Simulation summary

At the r²SCAN level, a (101)-oriented surface of Rh<sub>4</sub>CuAl<sub>5</sub> [P4/mmm, no. 123] (11.6 Å film) shows a calculated electronic band gap of 0.00 eV.

According to HSEsol, Ba<sub>3</sub>Sr<sub>2</sub>CaO<sub>6</sub> [P-62m, no. 189] has a calculated electronic band gap of 4.03 eV.

According to HSE03, Hg3CdSeSTe2 [Pm] has a calculated electronic band gap of 0.00 eV.

According to WC, a (11-20)-oriented surface of RuCoNi<sub>2</sub> [P-6m2, no. 187] (6.4 Å film) has a calculated electronic band gap of 0.00 eV.